crystal & space group & case & theory & remark & p-orbital spin population in the atom's PAW sphere [electrons] \\
\hline
sapphire (Al2O3) & - & Pt dopant on an Al site (PtAl), charge +2, spin 1/2, about C1 symmetry, nucleus: O with 3 Al at 1.89 to 2.18 Å and 1 Pt at 1.90 Å, 1.9 Å from the atom with the most spin & HSE & - & 0.294 \\
monoclinic HfO2 & P21/c & Sc on Hf's site next to interstitial Cu, charge +1, spin 1/2, about C1 symmetry, nucleus: O with 1 Cu at 1.91 Å, 2 Hf at 2.11 to 2.18 Å and 1 Sc at 2.21 Å, 1.91 Å from the atom with the most spin & HSE & - & 0.074 \\
m-ZrO2 & - & Sc-Ge pair (ScZr–GeZr), charge 0, spin 1/2, about C1 symmetry, nucleus: O with 1 Ge at 1.86 Å and 1 Zr at 2.17 Å, with the most spin & HSE & a lower, rearranged state exists & 0.476 \\
anatase TiO2 & I41/amd & Mg on Ti's site next to interstitial H, charge 0, spin 1/2, about Cs symmetry, nucleus: O with 3 Ti at 1.93 to 1.99 Å, 2.71 Å from the atom with the most spin, mean of 2 alike & HSE & this charge is never the stable one & 0.032 \\
ordered Hf0.5Zr0.5O2 & No. 7 & F-C pair (FO–CO), polar orthorhombic phase, Hf and Zr in alternate (001) planes, charge -2, spin 1/2, on the O site with 1 Hf and 2 Zr at a mean 2.11 Å and the O site with 2 Hf and 2 Zr at a mean 2.19 Å, about C1 symmetry, nucleus: O with 2 Zr at 2.01 to 2.20 Å and 1 Hf at 2.08 Å, 2.2 Å from the atom with the most spin & HSE & - & 0.012 \\
hexagonal GaN & - & vacancy-In pair (VN–InGa), charge +2, spin 1/2, about Cs symmetry, nucleus: N with 3 Ga at 1.92 to 1.95 Å and 1 In at 2.11 Å, 2.11 Å from the atom with the most spin & HSE & - & 0.035 \\
β-Si3N4 & - & Tc dopant on a Si site (TcSi), charge 0, spin 1/2, about Cs symmetry, nucleus: N with 2 Si at 1.70 to 1.72 Å and 1 Tc at 1.87 Å, 1.87 Å from the atom with the most spin & HSE & - & -0.007 \\
cubic Y2O3 & - & O-Ge pair (O_i–Ge_Y), charge +2, spin 1/2, on the Y site with 6 O at a mean 2.28 Å, about C1 symmetry, nucleus: O with 1 O at 1.44 Å, 1 Ge at 1.92 Å and 2 Y at 2.54 to 2.68 Å, part of the defect, 2.58 Å from the atom with the most spin & HSE & - & 0.062 \\
wurtzite AlN & No. 186 & vacancy-Ge pair (VAl–GeAl), charge +1, spin 3/2, about Cs symmetry, nucleus: N with 1 Ge at 1.81 Å and 2 Al at 1.85 Å, 3.41 Å from the atom with the most spin & HSE & - & 0.109 \\
beta-Ga2O3 & No. 12 & Hf-Fe pair (HfGa–FeGa), charge +1, spin 5/2, on the Ga site with 6 O at a mean 2.00 Å and the Ga site with 6 O at a mean 2.00 Å, about C1 symmetry, nucleus: O with 2 Ga at 1.84 to 1.95 Å and 1 Fe at 1.92 Å, 1.92 Å from the atom with the most spin & HSE & - & 0.126 \\